crystal; symmetry; system; theory; remark; quadrupole coupling eQVzz/h of ⁹¹Zr [MHz]
monoclinic ZrO2; P21/c, #14; Si_Zr-Si_Zr associate, charge -1, spin 1/2, about C1 symmetry, nucleus: Zr with 7 O at 2.03 to 2.31 Å, 5.79 Å from the atom with the most spin; DD-PBE0 on HSE06 geometries; "not checked against measurements; this charge is never the stable one"; -26.8
HfZrO4; Pc; S on O's site, polar orthorhombic phase, Hf and Zr in alternate (001) planes, charge -1, spin 1/2, on the O site with 1 Hf and 2 Zr at a mean 2.11 Å, about C1 symmetry, nucleus: Zr with 7 O at 2.09 to 2.22 Å, 3.19 Å from the atom with the most spin; DD-PBE0 on HSE06 geometries; not checked against measurements; 12.1